Formula; Space group; Case; Functional; Remark; Result
amorphous HfO2; -; one H2 molecule, at one cell's bottleneck, in a ring of 4 Hf and 4 O atoms, centred 1.28 Å from the nearest atom of the undisturbed glass, closest contact H to O 1.48 Å; r2SCAN+rVV10; "not checked against measurements; a learned potential made the glass; bonds of the glass change; for the intact gas, which may also react with the glass"; "activation energy of permeability (peak of the lowest-barrier path across the glass, gas-phase reference) 2.51 eV; migration barrier from the lowest-energy site to the highest saddle point on the most favorable path through the glass 2.15 eV; zero-point contribution to the permeation barrier 0.22 eV"
orthorhombic Al₂NiSc intermetallic; Cmcm; (011) single crystal, transport along [100], fully diffuse surface scattering (p = 0); r2SCAN + a Boltzmann size-effect model; "not checked against measurements; its bulk resistivity comes from a calculation that missed its lab check"; "thin-film resistivity at 295 K and 5 nm thickness 20.1 uOhm cm; thin-film resistivity at 295 K and 10 nm thickness 15.7 uOhm cm; thin-film resistivity at 295 K and 20 nm thickness 13.4 uOhm cm"
gaseous ZrMe⁻; -; triplet, anion of: methylzirconium; ωB97M-V//ωB97X-D3(BJ); the singlet is spin-contaminated, so the true gap is probably about twice this; singlet–triplet electronic energy gap (E_S − E_T) 0.29 eV
aqueous Si–N cleavage of the Si(NHSiH₃)₃-NH₂ cluster model of SiN_x with water as the reactant and HF as the promoter; -; 3 additional explicit water molecules, 1 M etchant, associative mechanism; LC-ωPBE-D3(BJ)/SMD//B3LYP-D4; "this method missed its lab check; in ωB97M-V/SMD it lies below a neighboring minimum, so is no barrier from that side"; G(TS2) − G(separated reactants) for the Si–N bond-breaking step at 25 °C 14.2 kJ mol⁻¹
monoclinic Al₇BN₈; Cm; point defect Ge_Al, ordered alloy, Wyckoff position 4b coordinated by 4 N atoms at 1.88 Å on average, using elemental reservoirs; DFT-HSE06; not checked against measurements; formation energy at the VBM for charge state -2 13.22 eV
anatase TiO₂ co-doped with 1 Ca and 2 Ta on Ti sites per 8 formula units; -; lowest in energy of the arrangements tried, relaxed to σ_ij = 0, P1 space group, ideal anatase frame with a ≤ b, one domain, fixed-strain response at 0 K; r2SCAN+rVV10 with PBEsol's Born charges and ε∞; "this method missed its lab check; the field probably drives it into or near another form; the cell is polar, so this may be a frozen ferroelectric's response"; "dielectric constant along b between fields of ±1 MV/cm 82.5; polarisation response to a 1 MV/cm field along b, in the less polarisable sense 4.52 μC cm⁻²; energy storage density at 1 MV/cm along b, in the stiffer direction 2.25 J/cm³; electric-field-induced polarisation under 1 MV/cm in the more polarisable sense of the b axis 9.91 μC cm⁻²; stored energy density ∫E dP from 0 to 1 MV/cm along b, on the softer side of the P–E curve 6.54 J/cm³"
a-InGaZnO₄ cooled at a rate of 270 × 10¹² K/s; -; "Zn atom (bonded to 4 O; 2.82 Å from the defect) at an O vacancy (charge 0; the missing O was bonded to 1 In, 1 Ga and 1 Zn; nearest metals Ga at 1.6 Å, In at 2.4 Å, Zn at 2.5 Å, Zn at 2.8 Å and In at 3.0 Å)"; HSE06 on r2SCAN geometries; "such values missed their lab check; a learned potential made the glass; it may ionize in a larger cell"; ⁶⁷Zn C_Q -23.2 MHz
Mo3Si; Pm-3n; Ge on Si's site; LAK + defect scattering theory; not checked against measurements; residual resistivity per atomic percent in the dilute limit 0.167 μΩ cm per at.%
an O vacancy near the interface of amorphous Hf0.5Zr0.5O2 on amorphous SiO2; -; 2.7 Å into the amorphous Hf0.5Zr0.5O2 from interface 1, at a site bonded to 2 Hf + 1 Zr, Fermi level at the VBM of amorphous Hf0.5Zr0.5O2, against O2 molecules; HISS; "one site in one model; includes a wider rearrangement of the stack; not converged with the cell's size; a lower structure may be missing; not checked against measurements"; E_f (q = +2) -3.47 eV
perovskite CaHfO3; -; (001) film at +1% biaxial strain, space group P21/m, pseudocubic axes a ≤ b; PBEsol on r2SCAN+rVV10 geometries; this method missed its lab check; "aa component of the electronic dielectric tensor 4.46; high-frequency dielectric constant along b 4.40; electronic (ion-clamped) permittivity along c 4.44"
hexagonal SiC; P6₃mc; single Shockley stacking fault (1SSF) (4,2) on the (0001) plane, 6H, Zhdanov symbol counted toward the Si-face, in-plane biaxial strain ε_∥ = +2% (tensile), one fault per 45 Å; TASK on r2SCAN geometries; "not checked against measurements; a shift away from the gap comes only from the repetition"; "computed narrowing of the energy gap E_g 0.224 eV; valence band maximum relative to that of the perfect crystal -0.009 eV; CBM shift relative to the perfect crystal -0.233 eV"
the (101) surface of anatase (I41/amd) TiO2; -; with water at a chemical potential of -1.0 eV from a free molecule's energy at 0 K, lowest termination found; r2SCAN+rVV10; this method missed its lab check; surface energy 0.83 J/m²
pristine am-Al₂O₃ surface; -; "Cl atom (in Cl3Ti; bonded to Ti; Cl-Ti 2.22 Å) of reacted TiCl4 (split into Cl3Ti (on Al and O) and Cl (on Al)), surface coverage 0.90 nm⁻²"; HSE06 ΔSCF on r2SCAN+rVV10 geometries; "its lab check passed, but had no case like this; one small patch, and a learned potential made the glass; other products may be lower"; Cl 2p3/2 core ionization energy (relative to the vacuum level of the surface with no adsorbate, calibrated using one experimental peak) 204.90 eV
transition state for O diffusion into Al/Ni-terminated NiAl(110); -; O overlayer of areal density 10.0 nm⁻² (7 atoms per cell), most weakly held atom between its optimal sites on the surface and no more than 2.15 Å beneath it, remainder left adsorbed; rev-vdW-DF2; the saddle leads to a state with another adatom moved; "ν_⊥(O) (lower of two modes perpendicular to the path, fixed host) 450 cm-1; higher of the two O vibrational frequencies perpendicular to the path (host atoms fixed) 763 cm-1"
a-In-Zn-O (cation ratio In:Zn = 1:1); -; "Zn atom (bonded to 4 O; 3.47 Å from the defect) at an O vacancy holding one H (charge +1; as H on metal; the missing O was bonded to 3 In and 1 Zn; nearest metals In at 2.0 Å, In at 2.3 Å, In at 2.5 Å, Zn at 2.6 Å and Zn at 2.6 Å)"; DFT-r2SCAN; "not checked against measurements; a learned potential made the glass; without the cell's charged background, about 0.2 eV higher per unit of positive charge; with the core hole its sign may differ"; "initial-state zinc 1s core-electron binding energy minus its mean value in the film without defects 0.28 eV; Zn 1s binding energy shift in the initial-state approximation, relative to the same atom without the defect 0.06 eV"
CNH₂* → NH₂* + C* on W(110); -; -; harmonic transition-state theory on r2SCAN+rVV10//rev-vdW-DF2; the same calculation in rev-vdW-DF2 missed its lab check on barriers; "decadic logarithm of the forward rate coefficient in s⁻¹ at 200 °C 4.0; decadic logarithm of the forward rate coefficient in s⁻¹ at 300 °C 5.7; decadic logarithm of the forward rate coefficient in s⁻¹ at 400 °C 6.8; log10(k_rev/s⁻¹) at 300 °C, per site at unit coverages -3.4"
bare Cu(111) surface; -; "reaction Hf(NMe2)4 → C8H23HfN4* + H* (by C-H scission; Hf(NMe2)4 = tetrakis(dimethylamido)hafnium) at a full inhibitor layer of iodoethane (bound by EtI → C2H5* + I*; 2.7 per nm²), supercell area of 1.48 nm²"; r2SCAN+rVV10; the inhibitors move aside, over an unknown barrier; "reacting C-H distance at the transition state 1.83 Å; reacting H-Cu distance at the transition state 1.74 Å; reacting C-Cu distance at the transition state 3.05 Å"
TeOCl⁺ + Cl + 2e⁻ channel in electron ionization of gaseous TeOCl₂; -; -; B2GP-PLYP-D3(BJ)//ωB97X-D3(BJ); not checked against measurements; thermochemical threshold at 0 K 11.59 eV
amorphous SiBCN with 8% H (modelled as Si28B24N54C8H10); -; one HF molecule, at one cell's lowest site, centred 2.56 Å from the nearest atom of the undisturbed glass, closest contact H to N 1.70 Å; rev-vdW-DF2 on r2SCAN+rVV10 geometries; "not checked against measurements; the glass is a bond-switching model; for the intact gas, which may also react with the glass"; incorporation energy E_inc (free-gas reference, negative means bound) -0.72 eV
Mo(CO)₂⁺ + H + 2e⁻ channel in electron ionization of gaseous MoH(CO)₂; -; -; ωB97M-V//ωB97X-D3(BJ); not checked against measurements; thermochemical threshold at 0 K 9.47 eV
alpha-quartz SiO2; P3221; As on Si's site next to P on Si's site, charge +1, spin 1/2, about C1 symmetry, nucleus: O with 1 P at 1.52 Å and 1 As at 2.01 Å, 2.01 Å from the atom with the most spin; r2SCAN on HSE06 geometries; "this charge is never the stable one; in a test radical the isotropic part was over 25% off the all-electron value"; "¹⁷O Fermi contact term -171 MHz; ¹⁷O dipolar hyperfine coupling T (A∥ = a_iso + 2T) -38.0 MHz"
nitrogen adatom layer on the silicon-terminated (111) surface of TiSi₂ in the C54 structure; -; A = 1.36 nm²; RPBE//rev-vdW-DF2; "not checked against measurements; the surface itself rearranges; lies above a mixture of thinner and denser layers in rev-vdW-DF2"; "adlayer formation energy per adsorbate at 6.6/nm², with gas-phase N₂ as the reference state -0.70 eV; adlayer formation energy per adsorbate at 8.8/nm², with gas-phase N₂ as the reference state -0.67 eV; adlayer formation energy per adsorbate at 13.2/nm², with gas-phase N₂ as the reference state -0.65 eV; adlayer formation energy per adsorbate at 15.4/nm², with gas-phase N₂ as the reference state -0.65 eV"
aluminum arsenide (AlAs); -; point defect H_As, 1×10²⁰ cm⁻³ defects in the +2 charge state, H displaced from the lattice site on relaxation, without phonon–carrier scattering; PBEsol (partly with r2SCAN force constants) + T-matrix and Boltzmann transport; "the same calculation in r2SCAN missed its lab check on dopants that give free carriers; the defect's scattering is probably a little low"; LTC at 300 K with the defect modelled solely by changes in interatomic force constants 18.9 W/(m·K)
aluminum nitride (AlN); -; point defect N_Al, charge -2, spin 1, about Cs symmetry, nucleus: N with 1 N at 1.33 Å, part of the defect and with the most spin; r2SCAN on HSE06 geometries; -; "¹⁴N quadrupole coupling constant e²qQ/h 0.92 MHz; spin density integrated over the atom's Voronoi cell 1.328 electrons"
Co(cyclo[CCHCHCHCH])(CO)2 adsorbed on Co/Si-terminated CoSi(100); -; -; rev-vdW-DF2; "this method missed its lab check; some starts fell apart, so it may be short-lived"; E_f (vs. Co(s), CH₄(g), H₂O(g), H₂(g)) 7.51 eV
(001)-(2×1) surface of Si, clean away from the reaction site; -; "reaction CH(CH3)2* → H* + C3H6(g) (β-hydride elimination; the group's β H atom goes to a surface Si atom that is two bonds from its site) at the two atoms of one dimer (Si-CH(CH3)2 and Si-H), surface supercell of 2.36 nm²"; r2SCAN+rVV10; -; zero-point energy correction to the activation energy -0.19 eV
pristine Ru(0001); -; "C atom (bonded to H and 2 C, and to 2 Ru of the surface; one of 2 alike) of intact adsorbed Pt(MeCp)Me3, surface coverage 0.99 nm⁻²"; r2SCAN on r2SCAN+rVV10 geometries; "partly dissociated, with a bond stretched by over 18%; at best metastable, as a reacted form is lower"; "Bader effective charge of carbon in the ground state -0.26 e; Bader charge of C with the core hole (hole charge included) -1.12 e; change in adsorbate Bader electron population from the ground state to the core-hole state (overestimates electron transfer) 0.90; spread of the C 1s initial-state shifts across like atoms (highest minus lowest) 0.07 eV"
gaseous MnO2F; -; name: fluorodioxomanganese; r2SCAN-D4//ωB97X-D3(BJ); "not checked against measurements; the double hybrid and the other functionals disagree; a ground state's spin is unsure"; "ionisation energy (vertical) 11.47 eV; EA_ad 2.87 eV"
the gas-phase dissociative ionization e⁻ + CH2FCH2 → C2H4 + F⁺ + 2 e⁻; -; parent molecule: 2-fluoroethyl radical; ωB97M-V//ωB97X-D3(BJ); not checked against measurements; thermochemical threshold at 0 K 19.45 eV
formation of surface-bound cyclopentadienyl and SiCl from adsorbed cyclo[CH(SiCl)CHCHCHCH] on the Si termination of tetragonal MoSi₂(112); -; -; rev-vdW-DF2; "not checked against measurements; the surface itself rearranges"; ΔE_rxn (species adsorbed separately) 0.42 eV
In-Ga-Zn-O in the amorphous phase, cation composition In:Ga:Zn = 1:3:2; -; -; HISS; "a learned potential made the glass; larger cells give narrower gaps"; computed E_g (incl. band tails) 3.77 eV
N vacancy near the interface of SiO₂ on the polar faces of GaN; -; 1.3 Å into the GaN from interface 1, the Ga face, (0001), of GaN against SiO2, total charge +2, reaction: H in the N vacancy → the vacancy + H on a nearby anion; DFT-r2SCAN; "one path at one site in one model; not checked against measurements"; "ΔE‡ (forward) 1.30 eV; E_a,rev 1.72 eV; energy of the final state relative to the initial state -0.42 eV"